Calculated properties

When a free-standing 0.22 nm thick (100) film of CoSi in P213 (4 atomic layers, both faces Co/Si-terminated and cut 0.87 Å above the next Co/Si layer) is calculated with r2SCAN (remark: not checked against measurements; the relaxation wasn't fully converged; magnetic here, unlike the bulk, perhaps spuriously), the excess energy over the bulk crystal (0 K) is 1.166 eV/atom and the excess energy per nominal surface area (0 K) is 1.95 J/m².
We ran r2SCAN on a free-standing 1.1 nm thick (11-20) film of Os in P63/mmc (8 atomic layers) (remark: not checked against measurements; the relaxation wasn't fully converged; magnetic here, unlike the bulk, perhaps spuriously) and found that its excess energy over the bulk crystal (0 K) is 0.702 eV/atom and its excess energy per nominal surface area (0 K) is 4.39 J/m².
We ran PBEsol on rescaled r2SCAN geometries on a free-standing 0.99 nm thick (0001) film of WC in P-6m2 (7 atomic layers, both faces W-terminated) (remark: not checked against measurements) and found that its excess energy over the bulk crystal (0 K, surplus atoms referred to W metal) is 0.476 eV/atom and its excess energy per nominal surface area (0 K, surplus atoms referred to W metal) is 3.66 J/m².
We ran r2SCAN on a free-standing 2.3 nm thick (111) film of Al in Fm-3m (10 atomic layers) (remark: not checked against measurements) and found that its excess energy over the bulk crystal (0 K) is 0.080 eV/atom and its excess energy per nominal surface area (0 K) is 0.93 J/m².
When a freestanding 1.14-nm-thick (110)-oriented thin film of Cu in Fm-3m (9 monolayers) is calculated with PBEsol on rescaled r2SCAN geometries (remark: not checked against measurements), the excess energy over the bulk crystal (0 K) is 0.234 eV/atom and the excess energy per nominal surface area (0 K) is 1.88 J/m².
We ran r2SCAN on a free-standing 3.04 nm thick (110) film of NiAl in Pm-3m (15 atomic layers) (remark: not checked against measurements) and found that its excess energy over the bulk crystal (0 K) is 0.086 eV/atom and its excess energy per nominal surface area (0 K) is 1.78 J/m².
We ran PBEsol on rescaled r2SCAN geometries on a freestanding 0.7-nm-thick (110)-oriented thin film of Ta in Im-3m (3 monolayers) (remark: not checked against measurements) and found that its excess energy over the bulk crystal (0 K) is 0.826 eV/atom and its excess energy per nominal surface area (0 K) is 2.61 J/m².
When a free-standing 0.42 nm thick (110) film of RuAl in Pm-3m (2 atomic layers) is calculated with r2SCAN (remark: not checked against measurements), the excess energy over the bulk crystal (0 K) is 0.994 eV/atom and the excess energy per nominal surface area (0 K) is 2.53 J/m².
We ran r2SCAN on a free-standing 0.85 nm thick (0001) film of Ru in P63/mmc (4 atomic layers) (remark: not checked against measurements) and found that its excess energy over the bulk crystal (0 K) is 0.565 eV/atom and its excess energy per nominal surface area (0 K) is 2.85 J/m².
We ran PBEsol on rescaled r2SCAN geometries on a free-standing wire, 0.61 nm across and running along [111], of Al₃Sc in Pm-3m (12 atoms/cell, cell formula Al₉Sc₃) (remark: not checked against measurements) and found that its excess energy over the bulk crystal (0 K) is 1.284 eV/atom and its excess energy per nominal surface area (0 K) is 1.84 J/m².
When a freestanding 0.68-nm-thick (110)-oriented thin film of WSi₂ in I4/mmm (3 monolayers) is calculated with RPBE on rescaled r2SCAN geometries (remark: not checked against measurements), the excess energy over the bulk crystal (0 K) is 0.530 eV/atom and the excess energy per nominal surface area (0 K) is 2.11 J/m².
When a free-standing 1.89 nm thick (110) film of RhAl in Pm-3m (9 atomic layers) is calculated with PBEsol on rescaled r2SCAN geometries (remark: not checked against measurements), the excess energy over the bulk crystal (0 K) is 0.175 eV/atom and the excess energy per nominal surface area (0 K) is 2.02 J/m².
We ran RPBE on rescaled PBEsol geometries on a free-standing wire, 0.42 nm across and running along [111], of CoAl in Pm-3m (6 atoms/cell, cell formula Al₃Co₃) (remark: not checked against measurements) and found that its excess energy over the bulk crystal (0 K) is 1.517 eV/atom and its excess energy per nominal surface area (0 K) is 2.19 J/m².
We ran PBEsol on a freestanding 0.49-nm-thick (11-20)-oriented thin film of Co in P6₃/mmc (4 monolayers) (remark: not checked against measurements) and found that its excess energy over the bulk crystal (0 K) is 0.782 eV/atom and its excess energy per nominal surface area (0 K) is 2.98 J/m².
We ran r2SCAN on a freestanding 0.99-nm-thick (110)-oriented thin film of CuAl₂ in I4/mcm (atomic layers: 9, termination: Al on both faces, as-cut spacing to next Al layer: 1.35 Å) (remark: not checked against measurements) and found that its excess energy over the bulk crystal (0 K, surplus atoms referred to Al metal) is 0.205 eV/atom and its excess energy per nominal surface area (0 K, surplus atoms referred to Al metal) is 1.13 J/m².
We ran r2SCAN on a free-standing 0.63 nm diameter [001] nanowire of TiAl in P4/mmm (indices of the four-atom cell, 8 atoms per repeat, as Al4Ti4) (remark: not checked against measurements; magnetic here, unlike the bulk, perhaps spuriously) and found that its excess energy over the bulk crystal (0 K) is 1.302 eV/atom and its excess energy per nominal surface area (0 K) is 2.06 J/m².
When a free-standing wire, 0.77 nm across and running along [110], of TaP in I4₁md (14 atoms/cell, cell formula Ta₇P₇) is calculated with RPBE on rescaled r2SCAN geometries (remark: not checked against measurements; partly reconstructed from the ideal cut), the excess energy over the bulk crystal (0 K) is 0.822 eV/atom and the excess energy per nominal surface area (0 K) is 1.59 J/m².
We ran r2SCAN on a free-standing 0.77 nm thick (100) film of Ir in Fm-3m (4 atomic layers) (remark: not checked against measurements) and found that its excess energy over the bulk crystal (0 K) is 0.742 eV/atom and its excess energy per nominal surface area (0 K) is 3.20 J/m².
We ran RPBE on rescaled r2SCAN geometries on a free-standing 1.86 nm thick (100) film of Au in Fm-3m (9 atomic layers) (remark: not checked against measurements) and found that its excess energy over the bulk crystal (0 K) is 0.080 eV/atom and its excess energy per nominal surface area (0 K) is 0.65 J/m².
We ran r2SCAN on a free-standing wire, 0.59 nm across and running along [100], of IrAl in Pm-3m (6 atoms/cell, cell formula Al₃Ir₃) (remark: not checked against measurements; magnetic here, unlike the bulk, perhaps spuriously) and found that its excess energy over the bulk crystal (0 K) is 1.590 eV/atom and its excess energy per nominal surface area (0 K) is 2.78 J/m².
We ran RPBE on rescaled r2SCAN geometries on a freestanding 0.75-nm-thick (110)-oriented thin film of TiN in Fm-3m (5 monolayers) (remark: not checked against measurements) and found that its excess energy over the bulk crystal (0 K) is 0.389 eV/atom and its excess energy per nominal surface area (0 K) is 2.41 J/m².
We ran PBEsol on rescaled r2SCAN geometries on a freestanding 2.98-nm-thick (001)-oriented thin film of TiSi₂ in Fddd (cell axes a, b, c in order of increasing length, number of atomic layers: 14) (remark: not checked against measurements) and found that its excess energy over the bulk crystal (0 K) is 0.124 eV/atom and its excess energy per nominal surface area (0 K) is 2.14 J/m².
When a free-standing 0.8 nm thick (0001) film of MoP in P-6m2 (5 atomic layers, both faces P-terminated) is calculated with RPBE on rescaled r2SCAN geometries (remark: not checked against measurements), the excess energy over the bulk crystal (0 K, surplus atoms referred to black P) is 0.275 eV/atom and the excess energy per nominal surface area (0 K, surplus atoms referred to black P) is 1.20 J/m².
When a freestanding 1.19-nm-thick (111)-oriented thin film of ZrN in Fm-3m (9-layer slab, Zr-terminated on both sides) is calculated with PBEsol on rescaled r2SCAN geometries (remark: not checked against measurements), the excess energy over the bulk crystal (0 K, surplus atoms referred to Zr metal) is 0.243 eV/atom and the excess energy per nominal surface area (0 K, surplus atoms referred to Zr metal) is 1.96 J/m².